RbCoMn2O6 in P-31m, temperature: 300
functional: Boltzmann equation in r²SCAN+U
remark: without scattering by spins
mean lattice thermal conductivity at 300 K by the Boltzmann equation in r2SCAN+U: 26.57 W/(m K)
lattice thermal conductivity in r2SCAN+U at 300 K in the worst direction: 1.90 W/(m K)
ratio of the lattice thermal conductivity in r2SCAN+U at 300 K in the best direction to that in the worst: 20.5

Ti5Sn3O16 in P-4m2, temperature: 300
functional: Boltzmann equation in r²SCAN+U
mean lattice thermal conductivity at 300 K by the Boltzmann equation in r2SCAN+U: 6.10 W/(m K)
lattice thermal conductivity in r2SCAN+U at 300 K in the worst direction: 2.57 W/(m K)
ratio of the lattice thermal conductivity in r2SCAN+U at 300 K in the best direction to that in the worst: 3.1
mean width of the phonons, as a share of their frequency, in r2SCAN+U at 300 K: 3.7 %
share of the lattice thermal conductivity that is tunnelling between modes at 300 K by the Boltzmann equation in r2SCAN+U: 13.41 %